Simulation summary

Ta((CH$_{3}$)$_{3}$CN)(N(CH$_{3}$)$_{2}$)3 + SiH$_{4}$ → Ta((CH$_{3}$)$_{3}$CNH)(N(CH$_{3}$)$_{2}$)3(SiH$_{3}$) (addition, gas phase) | r²SCAN-D4//ωB97X-D3(BJ) (remark: not checked against measurements) | ΔH of reaction at 298 K: 15.4 kJ/mol